Simulation summary

crystal, symmetry, system, measured, method, result
YScN2, P4/mmm, +1.6% uniaxial strain along [110], -, WC, strain energy 3.148 meV atom⁻¹; uniaxial stress σ (positive in tension) 4.898 GPa
HfZr2Ti2N5, R3m, -0.75% biaxial strain in the (0001) plane, -, LAK, electronic density of states near the Fermi level (within about 0.2 eV) 0.349 states/eV per atom
InSe (indium selenide), -, "sheet, +0.5% equibiaxial in-plane strain", -, PBE, strain energy 0.117 meV atom⁻¹; mean normal membrane stress (tension positive) 0.316 N/m
beta-Sn3N4, P63/m, -, "Sn3N4 (γ, spinel, Fd-3m): band gap 1.55 eV", PBE0@PBE, theoretical Eg^dir 2.134 eV